Calculated properties

With LDA, we obtain for monoclinic MnFeB8 (110) [P2/m] (10.0 Å thick film) (remark: doubtful) a density of states within about 0.2 eV of the Fermi energy of 0.260 states/eV per atom.

Calculations on the (001) surface of NiSb2 [Pnnm] (7.8 Å film) with r²SCAN+rVV10 yield a density of states within about 0.2 eV of the Fermi energy of 0.544 states/eV per atom.

With r2SCAN, we obtain for AlB2-type NbB2 (10-11) [P6/mmm] (4.2 Å thick film) a density of states within about 0.2 eV of the Fermi energy of 0.258 states/eV per atom.

With PBEsol, we obtain for orthorhombic RuZnB4 [Pmm2] a density of states within about 0.2 eV of the Fermi energy of 0.378 states/eV per atom.

With LDA, we obtain for trigonal VSiC2 (11-20) [P3m1] (4.7 Å thick film) a density of states within about 0.2 eV of the Fermi energy of 0.394 states/eV per atom.

Calculations on a (110)-oriented film of CrCo (film thickness ~9 Å, {100}-oriented with respect to the parent cubic axes) with PBEsol yield a density of states within about 0.2 eV of the Fermi energy of 1.309 states/eV per atom.

With PBE, we obtain for monoclinic TaVH (010) [Cm] (8.1 Å thick film) a density of states within about 0.2 eV of the Fermi energy of 0.852 states/eV per atom.

With PBE, we obtain for orthorhombic PtSn4 (001) [Ccce] (12.8 Å thick film) a density of states within about 0.2 eV of the Fermi energy of 0.458 states/eV per atom.

With WC, we obtain for cubic W (111) [Im-3m] (3.6 Å thick film) a density of states within about 0.2 eV of the Fermi energy of 1.763 states/eV per atom.

With PBEsol, we obtain for orthorhombic TiIrSi2 (110) [Pmc2_1] (8.9 Å thick film) a density of states within about 0.2 eV of the Fermi energy of 0.460 states/eV per atom.

With PBE, we obtain for trigonal TiZr2N3 (10-10) [P-3m1] (8.3 Å thick film) a density of states within about 0.2 eV of the Fermi energy of 0.562 states/eV per atom.

Calculations on tetragonal CuO (101) [P4_2/mmc] (5.0 Å thick film) with LDA yield a density of states within about 0.2 eV of the Fermi energy of 0.635 states/eV per atom.

With PBE, we obtain for monoclinic MgHg2 (001) [C2/m] (13.5 Å thick film) a density of states within about 0.2 eV of the Fermi energy of 0.331 states/eV per atom.

Calculations on orthorhombic ordered Hf0.5Zr0.5Si [Pmn2_1] with r2SCAN yield a density of states within about 0.2 eV of the Fermi energy of 0.211 states/eV per atom.

Calculations on tetragonal Zr2Si (101) [I4/mcm] (6.2 Å thick film) with PBE yield a density of states within about 0.2 eV of the Fermi energy of 1.048 states/eV per atom.

Calculations on monoclinic TiNbGeSi3 (100) [C2] (4.2 Å thick film) with PBE yield a density of states within about 0.2 eV of the Fermi energy of 0.482 states/eV per atom.